Task: estimate the r2SCAN meta-GGA result for Ba3Ta3O6(BO3)2 in P-62m, hexagonal.
Answer: cell volume per atom 13.7 A^3/atom

Task: estimate the r2SCAN+rVV10 result for BaHgS2 in Pmc2_1, orthorhombic.
Answer: E_f -1.38 eV/atom